Computed values

Ba3ZnO4 (R-3c, rhombohedral), (10-14)-oriented surface, terminated by Ba over O, from the bulk band edges
functional: DFT (r2SCAN)
conduction band minimum below the vacuum level: -0.02 eV

Ca4NiO6 (R-3c, rhombohedral), (11-20)-oriented surface, terminated by 2 Ca over 2 O, from the bulk band edges
functional: hybrid DFT (HSE06)
conduction band minimum below the vacuum level: 2.10 eV

Ga(NH3)F3 (Aem2), (100) surface, ending in half a plane of F over H, from the bulk band edges
functional: hybrid DFT (HSE06)
conduction band minimum below the vacuum level: 2.04 eV

ZrP2S8 (P-4n2, tetragonal), (001)-oriented surface, terminated by a half-occupied layer of S over P, from the bulk band edges
functional: hybrid DFT (HSE06)
conduction band minimum below the vacuum level: 4.26 eV

Na6CoS4 (P6_3mc, hexagonal), (11-20)-oriented surface, terminated by Na (out of NaS) over S (out of NaS), Na, Na2CoS2, Na, NaS, NaS and Na, from the bulk band edges
functional: hybrid DFT (HSE06)
conduction band minimum below the vacuum level: 0.81 eV

Sc2CrF8 (C2/m, monoclinic), (221)-oriented surface, terminated by F (out of CrF2) over 2 F, Sc (out of ScF) and ScF, from the bulk band edges
functional: r2SCAN+U
conduction band minimum below the vacuum level: 3.47 eV

chromatite (calcium chromate), (110)-oriented surface, terminated by 2 O over CaCr, from the bulk band edges
functional: DFT (r2SCAN)
conduction band minimum below the vacuum level: 5.37 eV

Be4Te3Se (P-4m2, tetragonal), (100)-oriented surface, terminated by Be2Te2 over Be2TeSe, from the bulk band edges
functional: DFT (r2SCAN)
conduction band minimum below the vacuum level: 3.25 eV